## zinc-blende GaP [F-43m], Ag on Ga's site, net spin 1 μB at charge -1 and 0 μB at charge -2
DD-r2SCAN results
remark: such barriers missed their lab check, and real ones can be far lower
ΔE_b for h⁺ capture (Marcus), initial charge state -2: 1.14 eV

## ordered Hf0.5Zr0.5O2 [Pc], H–Mg complex (H_i–Mg_Hf), total spin moment of 1 μB in the 0 charge state and 0 μB in the -1 charge state, with a metastable structure in the -1 charge state
DD-r2SCAN results
remark: one charge is never the lowest (negative U); from an extrapolated curve; such barriers missed their lab check, and real ones can be far lower
Marcus-theory energy barrier to electron capture, initial charge 0: 2.13 eV

## MgO, substitutional C on the O site (C_O), total spin moment of 3 μB in the +1 charge state and 2 μB in the 0 charge state
hybrid DFT (HSE06) results
remark: such barriers missed their lab check, and real ones can be far lower
Marcus-theory energy barrier to electron capture, initial charge +1: 1.77 eV
E_b,p (classical, CC diagram, q = 0 before capture): 0.40 eV
ΔE_b for h⁺ capture (Marcus), initial charge state 0: 0.34 eV

## InP, In on the P site (In_P), total spin moment of 3 μB in the +1 charge state and 2 μB in the 0 charge state
DFT (r2SCAN) results
remark: such barriers missed their lab check, and real ones can be far lower
Marcus-theory energy barrier to electron capture, initial charge +1: 0.13 eV
E_b,p (classical, CC diagram, q = 0 before capture): 0.07 eV
ΔE_b for h⁺ capture (Marcus), initial charge state 0: 0.05 eV

## hexagonal La2O3 [P-3m1], substitutional C on the O site (C_O), total spin moment of 0 μB in the +6 charge state and 1 μB in the +5 charge state, with a metastable structure in the +6 charge state
DD-r2SCAN results
remark: one charge is never the lowest (negative U); an unsure charge correction; other motions may carry the capture; such barriers missed their lab check, and real ones can be far lower
Marcus-theory energy barrier to electron capture, initial charge +6: 0.09 eV

## monoclinic HfO2 [P21/c], H–Ti complex (H_i–Ti_Hf), total spin moment of 1 μB in the -2 charge state and 2 μB in the -3 charge state
DFT (r2SCAN) results
remark: the pair isn't bound at some charges; one charge would lose its carrier to a band; from an extrapolated curve; such barriers missed their lab check, and real ones can be far lower
Marcus-theory energy barrier to electron capture, initial charge -2: 0.22 eV

## 4H-SiC, vacancy–P complex (V_Si–P_Si), hexagonal and quasi-cubic Si sites, net spin 3 μB at charge 0 and 2 μB at charge -1, metastable configuration at charge 0
DD-r2SCAN results
remark: such barriers missed their lab check, and real ones can be far lower
Marcus-theory energy barrier to electron capture, initial charge 0: 1.38 eV
E_b,p (classical, CC diagram, q = -1 before capture): 2.08 eV
ΔE_b for h⁺ capture (Marcus), initial charge state -1: 1.94 eV

## CaF2 [Fm-3m], vacancy of F, net spin 0 μB at charge +1 and 1 μB at charge 0
DD-r2SCAN results
remark: such barriers missed their lab check, and real ones can be far lower
Marcus-theory energy barrier to electron capture, initial charge +1: 0.08 eV

## monoclinic ZrO2, substitutional Pd on the Zr site (Pd_Zr), total spin moment of 1 μB in the -3 charge state and 0 μB in the -4 charge state
hybrid DFT (HSE06) results
remark: it has rearranged away from the named sites; a lower electronic state was found; the carrier changes its orbital on the way; one vibration describes it poorly; the host also self-traps holes; such barriers missed their lab check, and real ones can be far lower
ΔE_b for h⁺ capture (Marcus), initial charge state -4: 1.11 eV

## monoclinic Ga2O3, native O interstitial (O_i), total spin moment of 1 μB in the +1 charge state and 0 μB in the 0 charge state
HISS results
remark: the host also self-traps holes; such barriers missed their lab check, and real ones can be far lower
ΔE_b for h⁺ capture (Marcus), initial charge state 0: 0.01 eV

## ZnO, substitutional Te on the O site (Te_O), total spin moment of 1 μB in the +1 charge state and 0 μB in the 0 charge state
DFT (r2SCAN) results
remark: from an extrapolated curve; such barriers missed their lab check, and real ones can be far lower
Marcus-theory energy barrier to electron capture, initial charge +1: 0.21 eV
ΔE_b for h⁺ capture (Marcus), initial charge state 0: 0.04 eV

## c-In2O3, vacancy–vacancy complex (V_O–V_In), 6-fold O-coordinated In site, mean distance 2.19 Å, total magnetic moment 2 μB for q = +3 and 1 μB for q = +2
DFT (r2SCAN) results
remark: the same atoms are lower as another defect; one charge would lose its carrier to a band; the host also self-traps holes; from an extrapolated curve; such barriers missed their lab check, and real ones can be far lower
ΔE_b for h⁺ capture (Marcus), initial charge state +2: 0.34 eV

## rhombohedral perovskite LaAlO3, substitutional Co on the Al site (Co_Al), total spin moment of 0 μB in the 0 charge state and 1 μB in the -1 charge state, with a metastable structure in the -1 charge state
HISS results
remark: a lower electronic state was found; a real capture probably passes through an excited state; such barriers missed their lab check, and real ones can be far lower
Marcus-theory energy barrier to electron capture, initial charge 0: 0.26 eV
E_b,p (classical, CC diagram, q = -1 before capture): 0.84 eV
ΔE_b for h⁺ capture (Marcus), initial charge state -1: 0.69 eV

## AlN, Al on the N site (Al_N), total spin moment of 2 μB in the +2 charge state and 3 μB in the +1 charge state
DD-r2SCAN results
remark: such barriers missed their lab check, and real ones can be far lower
Marcus-theory energy barrier to electron capture, initial charge +2: 0.94 eV
ΔE_b for h⁺ capture (Marcus), initial charge state +1: 0.75 eV

## alpha-Al2O3 [R-3c], interstitial W, net spin 2 μB at charge +2 and 1 μB at charge +1
HISS results
remark: such barriers missed their lab check, and real ones can be far lower
Marcus-theory energy barrier to electron capture, initial charge +2: 0.91 eV

## rutile GeO2 [P42/mnm], Al on Ge's site, net spin 1 μB at charge 0 and 0 μB at charge -1
HISS results
remark: from an extrapolated curve; such barriers missed their lab check, and real ones can be far lower
Marcus-theory energy barrier to electron capture, initial charge 0: 1.18 eV
E_b,p (classical, CC diagram, q = -1 before capture): 0.07 eV
ΔE_b for h⁺ capture (Marcus), initial charge state -1: 0.07 eV

## β-Si3N4, H–H complex (H_i–H_i), total spin moment of 1 μB in the -1 charge state and 0 μB in the -2 charge state, with a metastable structure in the -1 charge state
DD-r2SCAN results
remark: one charge is never the lowest (negative U); the pair isn't bound at some charges; other motions may carry the capture; the carrier moves to other atoms on the way, and a lower barrier may exist; such barriers missed their lab check, and real ones can be far lower
ΔE_b for h⁺ capture (Marcus), initial charge state -2: 0.44 eV

## diamond cubic Si [Fd-3m], In on Si's site next to interstitial Fe, net spin 4 μB at charge +1 and 3 μB at charge 0
HISS results
remark: such barriers missed their lab check, and real ones can be far lower
ΔE_b for h⁺ capture (Marcus), initial charge state 0: 0.10 eV

## GaN, N–Sc complex (N_i–Sc_Ga), total spin moment of 2 μB in the +1 charge state and 1 μB in the 0 charge state
DFT (r2SCAN) results
remark: such barriers missed their lab check, and real ones can be far lower
Marcus-theory energy barrier to electron capture, initial charge +1: 0.07 eV
ΔE_b for h⁺ capture (Marcus), initial charge state 0: 0.00 eV

## anatase TiO2 [I41/amd], Ti vacancy (V_Ti), total spin moment of 1 μB in the -3 charge state and 0 μB in the -4 charge state
HISS results
remark: one charge is never the lowest (negative U); the host also self-traps holes; such barriers missed their lab check, and real ones can be far lower
ΔE_b for h⁺ capture (Marcus), initial charge state -4: 0.00 eV

## zircon (ZrSiO4), Si vacancy (V_Si), total spin moment of 2 μB in the 0 charge state and 1 μB in the -1 charge state
DD-r2SCAN results
remark: the same atoms are lower as another defect; such barriers missed their lab check, and real ones can be far lower
Marcus-theory energy barrier to electron capture, initial charge 0: 1.64 eV
ΔE_b for h⁺ capture (Marcus), initial charge state -1: 0.30 eV

## zinc-blende GaAs [F-43m], Bi on Ga's site, net spin 0 μB at charge +2 and 1 μB at charge +1
DFT (r2SCAN) results
remark: such barriers missed their lab check, and real ones can be far lower
Marcus-theory energy barrier to electron capture, initial charge +2: 1.31 eV
E_b,p (classical, CC diagram, q = +1 before capture): 0.00 eV
ΔE_b for h⁺ capture (Marcus), initial charge state +1: 0.00 eV

## tetragonal SrTiO3, Ti vacancy (V_Ti), total spin moment of 1 μB in the -1 charge state and 0 μB in the -2 charge state, with a metastable structure in the -1 charge state
HISS results
remark: one charge is never the lowest (negative U); depends on the cell's size; may include a distortion of the host itself; from an extrapolated curve; such barriers missed their lab check, and real ones can be far lower
Marcus-theory energy barrier to electron capture, initial charge -1: 0.27 eV
E_b,p (classical, CC diagram, q = -2 before capture): 0.08 eV
ΔE_b for h⁺ capture (Marcus), initial charge state -2: 0.09 eV

## CdTe, native Te interstitial (Te_i), total spin moment of 1 μB in the +1 charge state and 0 μB in the 0 charge state
HISS results
remark: such barriers missed their lab check, and real ones can be far lower
ΔE_b for h⁺ capture (Marcus), initial charge state 0: 0.01 eV

## cuprite (Cu2O), substitutional Cl on the O site (Cl_O), total spin moment of 1 μB in the 0 charge state and 0 μB in the -1 charge state, with a metastable structure in the 0 charge state
HISS results
remark: it has rearranged away from the named sites; one charge is never the lowest (negative U); one vibration describes it poorly; other motions may carry the capture; such barriers missed their lab check, and real ones can be far lower
Marcus-theory energy barrier to electron capture, initial charge 0: 1.65 eV

## zinc-blende Si0.5Ge0.5, substitutional Ir on the Si site (Ir_Si), alloy with ordered site occupancy, spin-only moment 0 μ_B at charge state +1, 1 μ_B at charge state 0
HISS results
remark: such barriers missed their lab check, and real ones can be far lower
Marcus-theory energy barrier to electron capture, initial charge +1: 0.65 eV
ΔE_b for h⁺ capture (Marcus), initial charge state 0: 0.42 eV

## cubic Sc2O3 [Ia-3], N on O's site, net spin 1 μB at charge +4 and 2 μB at charge +3, in a metastable form at charge +3
HISS results
remark: it has rearranged away from the named sites; one charge is never the lowest (negative U); a lower electronic state was found; such barriers missed their lab check, and real ones can be far lower
Marcus-theory energy barrier to electron capture, initial charge +4: 0.42 eV
E_b,p (classical, CC diagram, q = +3 before capture): 1.62 eV
ΔE_b for h⁺ capture (Marcus), initial charge state +3: 1.47 eV

## Ge, vacancy–P complex (V_Ge–P_Ge), total spin moment of 1 μB in the 0 charge state and 0 μB in the -1 charge state
hybrid DFT (HSE06) results
remark: the spin is unsure; other motions may carry the capture; depends on the cell's size; such barriers missed their lab check, and real ones can be far lower
Marcus-theory energy barrier to electron capture, initial charge 0: 0.57 eV

## InGaZnO4 [P2/m], Zn–Sn complex (Zn_Ga–Sn_In), cation-ordered structure, In site coordinated by 6 O, average distance 2.19 Å, total magnetic moment 1 μB for q = +1 and 0 μB for q = 0
hybrid DFT (HSE06) results
remark: from an extrapolated curve; such barriers missed their lab check, and real ones can be far lower
Marcus-theory energy barrier to electron capture, initial charge +1: 0.81 eV
E_b,p (classical, CC diagram, q = 0 before capture): 0.06 eV
ΔE_b for h⁺ capture (Marcus), initial charge state 0: 0.08 eV

## zinc-blende BN, N on the B site (N_B), total spin moment of 0 μB in the 0 charge state and 1 μB in the -1 charge state
DFT (r2SCAN) results
remark: a lower electronic state was found; other motions may carry the capture; from an extrapolated curve; such barriers missed their lab check, and real ones can be far lower
ΔE_b for h⁺ capture (Marcus), initial charge state -1: 0.52 eV

## Si2N2O [Cmc21], O on the N site (O_N), total spin moment of 0 μB in the -1 charge state and 1 μB in the -2 charge state, with a metastable structure in the -1 charge state
DD-r2SCAN results
remark: one charge is never the lowest (negative U); from an extrapolated curve; such barriers missed their lab check, and real ones can be far lower
Marcus-theory energy barrier to electron capture, initial charge -1: 0.11 eV